DFT results

B1 magnesium oxide, arsenic atom occupying an oxygen lattice site, charge state q = 0, spin S = 1/2 by PBEsol (partly with r²SCAN force constants) + T-matrix (remark: not checked against measurements; leaves out scattering by the defect's spin or reorientation; sensitive to a small gap between the defect's levels) => resonance frequency for phonon scattering 4.3 THz